First-principles data

## CdS$_{2}$Si in P-6m2
MACE-MPA-0 (machine-learned potential) results
remark: doubtful: it includes the strain energy of another functional's geometry
formation energy: -0.12 eV/atom

## Nb2S5 in I4/mmm
PBEsol results
formation energy: -0.50 eV/atom

## AgGaMg$_{2}$S$_{4}$ in Pmn2$_{1}$
PBEsol results
formation energy: -0.97 eV/atom

## Mg$_{4}$Ni$_{6}$O$_{13}$ in Fmm2
PBE+U results
formation energy: -1.48 eV/atom